Simulation summary

crystal  symmetry  case  theory  remark  result
Mo1 Pt3 Zn2  P4/mmm, tetragonal  -  r2SCAN meta-GGA  -  density of states within about 0.2 eV of the Fermi level 0.436 states/eV per atom
C6 Ti5 V1  P-3m1, trigonal  -  DFT (PBEsol)  -  elastic constant C33 521.8 GPa; elastic constant C44 209.9 GPa; Poisson's ratio (Hill average) 0.210; longitudinal speed of sound in a polycrystal 10.24 km/s; transverse speed of sound in a polycrystal 6.209 km/s; elastic Debye temperature 958.6 K
C2 Sc1 Y3  R-3m, rhombohedral  -  SCAN  doubtful: it includes the strain energy of another functional's geometry  formation energy -0.48 eV/atom
As2 Sn2 Te5  P-3m1, trigonal  under biaxial strain of +2% in the (0001) plane  r2SCAN+rVV10  without LO-TO splitting  highest zone-center phonon 172 cm-1
Al4 Ni1 Pt1  Cmmm, orthorhombic  -  DFT-LDA  doubtful: it includes the strain energy of another functional's geometry  formation energy -0.52 eV/atom
Mo5 Nb1 Ti2  I4/mmm, tetragonal  -  WC  -  density of states within about 0.2 eV of the Fermi level 1.057 states/eV per atom
MnIr3  P4/mmm  +2.25% biaxial strain in the (110) plane  DFT (PBEsol)  not the ground state  strain normal to the (110) plane -1.001 %
Ag1 Ga1 Ni2  P4/mmm, tetragonal  -  HISS  -  density of states within about 0.2 eV of the Fermi level 0.201 states/eV per atom
Ag1 Au1 Pt2 Zr8  I4/mmm, tetragonal  -  EAM (force field)  without LO-TO splitting  highest zone-center phonon 182 cm-1
In1 Pd2  P-1, triclinic  -  SCAN+rVV10  -  density of states within about 0.4 eV of the Fermi level 0.315 states/eV per atom
Co1 Pd5  P-62m, hexagonal  -  MEAM (force field)  -  bulk modulus 234 GPa
Al3 In1 Sb4  Pmm2, orthorhombic  +1.6% strain applied along the [100] axis  vdW-DF2  doubtful: the gap is so narrow that the bands may be crossed or inverted  calculated band gap 0.05 eV
Au1 Cu1 In4  I422, tetragonal  -  PET-OMat-S (machine-learned potential)  -  formation energy -0.08 eV/atom
Al2 Ga1 In1 N4  I-4, tetragonal  under biaxial strain of -1.5% in the (001) plane  DFT (PBEsol)  -  lowest optical phonon at the zone centre (negative if imaginary) 172.2 cm⁻¹
N6 V5 W1  P-62m, hexagonal  -  DFT-LDA  doubtful: the cell and its end members may not have kept one structure  energy of mixing from WN and VN in the P-6m2 structure -67.23 meV/atom
β-tin  I4_1/amd, tetragonal  +3% [110] uniaxial strain, lateral dimensions fixed  r2SCAN meta-GGA  -  mean distance to the nearest neighbour 3.080 Å; shortest distance from Sn to its first shell of neighbours 3.080 Å; longest distance from Sn to its first shell of neighbours 3.214 Å
ZrGa2-type TiAl2  -  under biaxial strain of -1% in the (100) plane  MS-B86bl  -  density of states within about 0.2 eV of the Fermi level 0.429 states/eV per atom; energy relative to the unstrained cell 2.441 meV/atom; mean in-plane stress, positive in tension -2.398 GPa
Hf1 Te6 Ti2  P-31m, trigonal  under biaxial strain of -2% in the (0001) plane  rev-vdW-DF2  -  calculated band gap 0.00 eV
Ru1 Te1 Zr1  F-43m, cubic  -  PBEsol on HSE06 bands with spin–orbit coupling  -  electron mobility at 300 K (mean over directions) 158.7 cm²/(V s); hole mobility at 300 K (mean over directions) 90.31 cm²/(V s)
Cd2 Mg1 S2 Se1  I-4m2, tetragonal  under biaxial strain of +2.4% in the (001) plane  r2SCAN meta-GGA  -  strain normal to the (001) plane -3.808 %
Mg5 Se3 Te2  R3m, rhombohedral  -  DFT (PBEsol)  -  elastic constant C13 28.79 GPa; elastic constant C33 68.91 GPa; elastic constant C44 11.26 GPa; Poisson's ratio (Hill average) 0.355; longitudinal speed of sound in a polycrystal 4.117 km/s; transverse speed of sound in a polycrystal 1.951 km/s
Ga2 Pt1 Rh3  P2/m, monoclinic  -  DFT (PBEsol)  -  density of states within about 0.2 eV of the Fermi level 0.686 states/eV per atom
pyroxene-type BiGaO3  -  +2.4% strain applied along the [001] axis  DFT (PBEsol)  -  volume 14.0 Å³/atom
As5 Ga6 In1 Sb2  Imm2, orthorhombic  at 3 GPa  DFT (PBEsol)  -  lowest optical phonon at the zone centre (negative if imaginary) 24.21 cm⁻¹